PBE predicts that FeMnNi (space group Cm, No. 8) (ε_[010] = -0.75%, uniaxial) has a maximum first-shell Fe–neighbour separation r_max of 2.536 Å and a mean lateral strain ε_lat of 0.130 %.
MS2 predicts that LiHS (space group Pcca) (remark: doubtful: it includes the strain energy of another functional's geometry) has an E_form of -0.86 eV atom⁻¹. Measurements on LiHS (phase not stated) find a formation enthalpy of -254.4 kJ/mol, or -0.8789 eV/atom.
r²SCAN predicts that AuInSb₂ (space group P3m1, No. 156) has a N(E) within ~0.2 eV of EF of 0.523 states/eV per atom and a mean Fermi speed of 6.530 10⁵ m/s.
PBE gives CeGeNi₄ (space group Cmmm, No. 65) a volumetric mass density of 8.613 g/cm3, a mean nearest-neighbor separation of 2.509 Å, a lattice constant a of 5.058 Å, a b-axis lattice constant of 8.354 Å, a unit cell dimension c of 4.083 Å and a ⟨dNN⟩ (Ge site, 8-fold coordination) of 2.462 Å.
r²SCAN gives GaInNSb (space group P3m1, No. 156) (+1% biaxial strain parallel to (0001), zero out-of-plane strain) a N(E) within ~0.2 eV of EF of 0.188 states/eV per atom.
PBEsol gives Ag3Cu4Al3 (space group P3m1) (+1.5% biaxial strain in the (0001) plane) (remark: doubtful) an E_strain of 3.286 meV per atom.
MACE-MPA-0 (machine-learned potential) predicts that S₂Se₅Zn₇ (space group R3m, No. 160) has a mean atomic volume of 22.7 A^3/atom.
PBEsol gives CSiO4 (space group F-43m) a VRH shear modulus G of 67.98 GPa, a Young's modulus E in the Hill approximation of 181.7 GPa, an elastic stiffness coefficient c11 of 239.2 GPa, an elastic stiffness coefficient c12 of 158.4 GPa and an elastic stiffness coefficient c44 of 96.30 GPa.